DFT results

r2SCAN with spin–orbit coupling gives electrons in LiAlSi (F-43m) (remark: The undoped crystal's own electrons and holes change the coefficient by 10 μV/K or more up to 10¹⁹ per cm³ at 600 K and up to 10²⁰ at 900 K, and the second set's often at heavier doping and lower temperature too. Those values, of which some even have their sign reversed, hang on the gap, and on giving electrons and holes the same relaxation time. r2SCAN usually makes a gap too narrow. HSE06 gives these bands a gap of 0.47 eV) a Seebeck coefficient at 900 K (doping 1e+18 per cm³) of 29 μV/K, a Seebeck coefficient at 900 K (doping 1e+19 per cm³) of -64 μV/K, a Seebeck coefficient at 900 K (doping 1e+20 per cm³) of -189 μV/K and a Seebeck coefficient at 900 K (doping 1e+21 per cm³) of -82 μV/K. r2SCAN gives BeCa2Ge2O7 (P-421m) (remark: without LO-TO splitting) a highest zone-center phonon frequency of 885 cm⁻¹.